DFT results

compound  case  method  remark  result
underdense amorphous InGaZnO$_4$ of density 5.24 g/cm³  In atom (bonded to 5 O; 3.54 Å from the defect) at interstitial H (charge -1; as H on metal; nearest metals Ga at 1.6 Å, In at 2.7 Å, Ga at 2.7 Å, Ga at 2.9 Å and Zn at 2.9 Å)  LAK on r2SCAN geometries  such values missed their lab check, which had only other elements; a learned potential made the glass; usually not the lowest form at this charge; the sign means little, as η is near 1  QCC C_Q for In-115 -86 MHz
the reaction CH2OH* → CH2* + OH* on Al/Sc-terminated Al3Sc(111)  -  r2SCAN+rVV10//rev-vdW-DF2  not checked against measurements  ΔE$_{rxn}$ (species adsorbed separately) -2.12 eV